{"compound": "In4Ga3Te6Se", "space_group": "P-1, No. 2", "system": "neutral native In interstitial, 28-atom cell, from the pure elements", "method": "r²SCAN+D3(BJ)-ATM", "remark": "doubtful: it includes the strain energy of another functional's geometry", "ΔE_f [eV]": 0.76}
{"compound": "Ba8Pt2Pd3", "space_group": "C2/m, No. 12", "system": "neutral Pd on the Pt site, 26-atom cell, from the pure elements", "method": "DFT (PBEsol)", "ΔE_f [eV]": 0.55}
{"compound": "Ga4Al4N7P", "space_group": "Cm, No. 8", "system": "neutral N vacancy (site 7 of 7), 32-atom cell, from the pure elements", "method": "SevenNet-0 (machine-learned potential)", "ΔE_f [eV]": 5.28}
{"compound": "CrSeBr", "space_group": "P3m1", "system": "neutral Cr vacancy, 27-atom cell, from the pure elements", "method": "hybrid DFT (HSE06)", "remark": "doubtful: it includes the strain energy of another functional's geometry", "ΔE_f [eV]": 4.19}
{"compound": "Si7Ge3Sn4", "space_group": "P1, No. 1", "system": "neutral Ge vacancy (next to 3 Si and 1 Sn), 28-atom cell, from the pure elements", "method": "MACE-MPA-0 (machine-learned potential)", "remark": "doubtful: a label or description may not fit the structure that was computed", "ΔE_f [eV]": 0.58}
{"compound": "La2Pd3AuSb4", "space_group": "P-4m2, No. 115", "system": "neutral Sb vacancy (site 1 of 3), 30-atom cell, from the pure elements", "method": "hybrid DFT (HSE06)", "remark": "doubtful: it includes the strain energy of another functional's geometry", "ΔE_f [eV]": 1.04}
{"compound": "In3Ga4P6As", "space_group": "Cm, No. 8", "system": "neutral As on the Ga site (site 4 of 4), 28-atom cell, from the pure elements", "method": "r²SCAN+D3(BJ)", "remark": "doubtful: it includes the strain energy of another functional's geometry", "ΔE_f [eV]": 2.63}
{"compound": "YSc2Zn", "space_group": "P4/mmm", "system": "neutral Y-on-Zn antisite, 32-atom cell, from the pure elements", "method": "DFT (PBEsol)", "ΔE_f [eV]": 1.73}
{"compound": "Ti4O", "space_group": "Pmmm, No. 47", "system": "neutral Ti vacancy (site 2 of 6), 30-atom cell, Ti-rich", "method": "DFT (r2SCAN)", "ΔE_f [eV]": 3.83}
{"compound": "InSbSTe2", "space_group": "P1, No. 1", "system": "neutral In vacancy (site 2 of 2), 30-atom cell, from the pure elements", "method": "MS0", "remark": "doubtful: it includes the strain energy of another functional's geometry", "ΔE_f [eV]": 1.78}
{"compound": "Ag2In6Sn", "space_group": "Cm, No. 8", "system": "neutral interstitial C atom, 27-atom cell, from the pure elements", "method": "DFT (LDA)", "remark": "doubtful: it includes the strain energy of another functional's geometry", "ΔE_f [eV]": 2.82}
{"compound": "Zr5Ge3O", "space_group": "P6_3/mcm, No. 193", "system": "neutral Zr vacancy (8-fold site), 36-atom cell, from the pure elements", "method": "DFT (r2SCAN)", "ΔE_f [eV]": 2.51}